Cu2HgSnTe2S2 (C2)
functional: r²SCAN
ρ: 6.24 g/cc
signed distance to the hull of all other phases (positive above): 55 meV atom⁻¹
cohesive energy of the solid: 3.00 eV/atom